Computed values

normal spinel NiAl2O4, As_Al center, dopant: As, 6.25% by r2SCAN -> mean density of states in a window of roughly ±0.4 eV centred on E_F 0.011 states/eV per atom, total magnetic moment per cell 16 Bohr magnetons, maximum site-projected spin moment 1.669 Bohr magnetons
Sc2V3O8 (C2/m), Cl substituting for O (next to 1 Sc and 2 V), 1 in 16 by TM -> mean density of states in a window of roughly ±0.4 eV centred on E_F 0.308 states/eV per atom, degree of spin polarisation around E_F 91.03 %, total magnetic moment per cell 11 Bohr magnetons, maximum site-projected spin moment 1.734 Bohr magnetons
BaCaRu3O10 (Cm) by PBEsol -> mean density of states in a window of roughly ±0.4 eV centred on E_F 0.573 states/eV per atom, degree of spin polarisation around E_F 2.26 %, maximum site-projected spin moment 0.174 Bohr magnetons
MgAg2Cu (I-4m2), neutral Mg vacancy, 36-atom cell by r2SCAN -> mean density of states in a window of roughly ±0.4 eV centred on E_F 0.287 states/eV per atom
Fe3As (Pm-3n), neutral Fe_As center, calculated in a cell of 32 atoms by N12 -> mean density of states in a window of roughly ±0.4 eV centred on E_F 0.794 states/eV per atom, degree of spin polarisation around E_F -29.35 %, total magnetic moment per cell 58.32 Bohr magnetons, maximum site-projected spin moment 2.616 Bohr magnetons
HfTaSe4 (P-3m1), neutral V_Ta center, calculated in a cell of 36 atoms by LDA -> mean density of states in a window of roughly ±0.4 eV centred on E_F 0.375 states/eV per atom
Y3Cu9ZnGa5 (R32), middle pair by BEEF-vdW -> mean density of states in a window of roughly ±0.4 eV centred on E_F 0.493 states/eV per atom
Ba2Pd3AgIn4 (C222), Pb_In center (site 2 of 3), 1 out of 12 by BEEF-vdW -> mean density of states in a window of roughly ±0.4 eV centred on E_F 0.593 states/eV per atom
TiVInC (P63mc), neutral v_C center, calculated in a cell of 32 atoms by r2SCAN (remark: doubtful: the cells may be in different spin or electronic states, so their differences needn't come from the stated change) -> mean density of states in a window of roughly ±0.4 eV centred on E_F 0.526 states/eV per atom, total magnetic moment per cell 5.713 Bohr magnetons
Sc4CNO2 (I4/mmm), Zr_Sc center (next to 1 C, 1 N and 4 O), 1 out of 16 by MS2 -> mean density of states in a window of roughly ±0.4 eV centred on E_F 0.202 states/eV per atom
MgYAu2 (P4/mmm) by PBEsol -> mean density of states in a window of roughly ±0.4 eV centred on E_F 0.510 states/eV per atom, polycrystalline shear modulus in the Voigt-Reuss-Hill approximation 34.05 GPa, modulus of elasticity (Hill average) 90.58 GPa, second-order elastic constant C11 118.5 GPa, second-order elastic constant C12 64.66 GPa, second-order elastic constant C13 76.55 GPa
YIrGa (Pnma) by HSE06 -> mean density of states in a window of roughly ±0.4 eV centred on E_F 0.463 states/eV per atom
Zr5Pb3 (P63/mcm), neutral H_i center, calculated in a cell of 32 atoms by v2-sregTM -> mean density of states in a window of roughly ±0.4 eV centred on E_F 0.750 states/eV per atom
Ti2VSi3 (Amm2), neutral v_Si center (site 2 of 3), calculated in a cell of 36 atoms by r2SCAN -> mean density of states in a window of roughly ±0.4 eV centred on E_F 0.657 states/eV per atom
YRuCu (C2/m), Ti substituting for Y, 1 in 12 by HSE06 -> mean density of states in a window of roughly ±0.4 eV centred on E_F 0.460 states/eV per atom
ThZn4 (I4/mmm) by r2SCAN -> mean density of states in a window of roughly ±0.4 eV centred on E_F 0.503 states/eV per atom
CaCo2SiGe (I4mm) by r2SCAN+rVV10 -> mean density of states in a window of roughly ±0.4 eV centred on E_F 0.434 states/eV per atom
Ti3Fe8Pt (P3m1) by PBEsol -> mean density of states in a window of roughly ±0.4 eV centred on E_F 1.200 states/eV per atom, degree of spin polarisation around E_F -9.31 %, maximum site-projected spin moment 1.411 Bohr magnetons
Nb3AlC2N2 (P3m1), neutral N-on-C antisite (site 1 of 2), 32-atom cell by rev-vdW-DF2 -> mean density of states in a window of roughly ±0.4 eV centred on E_F 0.440 states/eV per atom
Zr2O (P312), neutral Zr vacancy (site 1 of 2), 36-atom cell by r2SCAN+D3(BJ) -> mean density of states in a window of roughly ±0.4 eV centred on E_F 0.430 states/eV per atom
Hf5S3Se5Te2 (P3m1) by r2SCAN+D3(BJ) -> mean density of states in a window of roughly ±0.4 eV centred on E_F 0.201 states/eV per atom
HfZr4CN4 (I4mm), O_N center (site 2 of 4), 1 out of 20 by PBEsol -> mean density of states in a window of roughly ±0.4 eV centred on E_F 0.280 states/eV per atom
MgY2Rh4P3 (C222) by HISS -> mean density of states in a window of roughly ±0.4 eV centred on E_F 0.265 states/eV per atom
Ti5Sn3 (P63/mcm) by AM05 -> mean density of states in a window of roughly ±0.4 eV centred on E_F 0.969 states/eV per atom
Ba4SrB3N6 (Im-3m), neutral V_N center, calculated in a cell of 28 atoms by r2SCAN -> mean density of states in a window of roughly ±0.4 eV centred on E_F 0.383 states/eV per atom
Ba2Au3Sn4Ge (P-4m2), neutral Sn_Au center (5-fold site), calculated in a cell of 30 atoms by PBEsol -> mean density of states in a window of roughly ±0.4 eV centred on E_F 0.339 states/eV per atom
Sc4Ge2O (I4/mmm), Si_Ge center, 1 out of 10 by HSE12s (remark: doubtful: the cells may differ in a second way, such as a distortion that only some of them made, so their differences needn't come from the stated change) -> mean density of states in a window of roughly ±0.4 eV centred on E_F 0.630 states/eV per atom
Sc3PdGaSn (I4/mmm) by OFR2 -> mean density of states in a window of roughly ±0.4 eV centred on E_F 0.752 states/eV per atom
TiIr2Cu (P4/mmm), Ni_Cu center, 1 out of 8 by r2SCAN -> mean density of states in a window of roughly ±0.4 eV centred on E_F 0.711 states/eV per atom
Nb13Au3 (Pmmm) by optPBE-vdW -> mean density of states in a window of roughly ±0.4 eV centred on E_F 1.099 states/eV per atom
TiMo2Al2 (P4/mbm) by r2SCAN+SOC -> mean density of states in a window of roughly ±0.4 eV centred on E_F 0.363 states/eV per atom
Ba5Ag3 (Fmmm) by r2SCAN -> mean density of states in a window of roughly ±0.4 eV centred on E_F 0.976 states/eV per atom